According to HSE06-D3(BJ) on r2SCAN+rVV10 geometries, a bilayer of SnSSe (Se-Sn-S from the bottom) on GaSe in AbbA AcB stacking (sites lettered from the bottom, anions in capitals, strained to a common lattice) (remark: not checked against measurements) has a Δφ (electrostatic potential in vacuum, above minus below) of -339.3 mV.
According to BEEF-vdW on rev-vdW-DF2 geometries, an ordered monolayer of the amine C4H11N (R-NH2 → RNH2*, R = butyl) on bare β-Ga2O3(010) (remark: not checked against measurements; the uncoated surface has a lower, rebuilt form; a small difference, which magnifies errors; at one density or more, includes a rearrangement of the surface) has a ΔE per added molecule (1.46 → 2.91 molecules/nm², ΔE < 0 favorable) of -1.4 eV and a ΔE per added molecule (2.91 → 4.37 molecules/nm², ΔE < 0 favorable) of -1.1 eV.
According to r2SCAN+rVV10 on rev-vdW-DF2 geometries, an ordered monolayer of C6H6O (R-OH → RO* + H*, R = phenyl, H* on a surface anion) on α-Al₂O₃ (surface orientation (11̄02), no adsorbates) (coverage 4.11 molecules nm⁻², 2 per surface cell) (remark: this kind of calculation missed its lab check; such changes were mostly too negative) has a work function change upon coating (vacuum level shift, no band bending) of -0.15 eV.
According to r2SCAN+rVV10, one Kr atom in a-Ta₂O₅ (lowest-energy interstitial site of one cell, centre 2.58 Å from the nearest pristine host atom, shortest contact with the host Kr···O 2.81 Å, static configuration) (remark: a learned potential made the glass) has a net atomic charge on Kr (Bader) of 0.02 e, a max. glass-atom displacement of 0.23 angstrom and a distortion energy of the glass matrix of 0.22 eV.
According to LAK on r2SCAN geometries, the 12 Zn atoms in amorphous multicomponent oxide with In, Ga and Zn cations in a mole ratio of 1:4:1 (undefected host, quenched structure no. 4) (remark: such values missed their lab check; a learned potential made the glass) has a ⁶⁷Zn C_Q magnitude averaged over all sites of 26.6 MHz, an average absolute ⁶⁷Zn NQCC (C_Q) across the 8 sites bonded to 4 O atoms of 25.8 MHz and an average absolute ⁶⁷Zn NQCC (C_Q) across the 3 sites bonded to 5 O atoms of 21.3 MHz.
At the PBEsol on HSE06 geometries level, a defect pair of a magnesium-for-indium substitution and a hafnium-for-indium substitution in bixbyite In₂O₃ (charge +1, spin 1/2, on the In site with 6 O at a mean 2.18 Å and the In site with 6 O at a mean 2.19 Å, about C1 symmetry, nucleus: In with 6 O at 2.12 to 2.32 Å, 4.82 Å from the atom with the most spin) shows an e²Qq/h of ¹¹⁵In of -90.8 MHz and a Voronoi spin population of the atom of 0.002 electrons.
At the BEEF-vdW on rev-vdW-DF2 geometries level, an ordered monolayer of the amine C4H11N (R-NH2 → RNH2*, R = butyl) on uncoated rutile-phase TiO₂(110) (remark: this kind of calculation missed its lab check; sensitive to the slab's thickness; at one density or more, not every molecule is bonded to the surface) shows a grafting density giving the lowest per-molecule energy (of 2.61, 3.49 and 5.23) of 2.61 molecules/nm².
According to r2SCAN+rVV10, Pd on Sb's site in BiSbTe3 (P2/m) (an ordered alloy) has a Bader charge of the Pd atom in charge state 0 of -0.01 e, a Bader charge of the Pd atom in charge state -1 of -0.06 e and a Bader charge of the Pd atom in charge state -3 of -0.28 e.